CHGNet 0.3.0+D3(BJ) (machine-learned potential) predicts that a freestanding sheet of HfZrS₄ (C2/m) (2 layers) has a cleavage energy of 0.37 J/m2.

SevenNet-l3i5+D3(BJ) (machine-learned potential) predicts that a freestanding sheet of SrBiS₂F (P4/nmm) (1 layer) has a cleavage energy of 0.68 J/m2.